- organosilicate glass (SiCOH) with 25% of its bridges as Si-CH2-Si (Si32C16O48H32 model), one Xe atom: transition-state theory on r²SCAN on r²SCAN+rVV10 geometries (remark: not checked against measurements; the glass is a bond-switching model; uncertain by an order of magnitude or more; a real film may be far more permeable) log₁₀[P/(mol m⁻¹ s⁻¹ Pa⁻¹)] for the dilute gas at 200 °C, 5-cell median -33.6, log₁₀[P/(mol m⁻¹ s⁻¹ Pa⁻¹)] for the dilute gas at 400 °C, 5-cell median -27.8
- glassy SiO2 of low density, one triplet O2 molecule, in the limiting constriction of one cell, whose centre lies 3.15 Å from the nearest atom of the undistorted network, shortest contact 3.12 Å for O···O: transition-state theory on r²SCAN+rVV10 (remark: not checked against measurements; the glass is a bond-switching model; the search can miss sites where the gas takes an electron or reacts; the top is approximate, as no saddle converged; uncertain by an order of magnitude or more; a real film may be far more permeable) common logarithm of that cell's permeation coefficient in mol/(m s Pa) for a dilute gas at 25 °C -10.7, common logarithm of that cell's permeation coefficient in mol/(m s Pa) for a dilute gas at 200 °C -11.5, common logarithm of that cell's permeation coefficient in mol/(m s Pa) for a dilute gas at 400 °C -11.9, common logarithm of that cell's permeation coefficient in mol/(m s Pa) for a dilute gas at 900 °C -12.1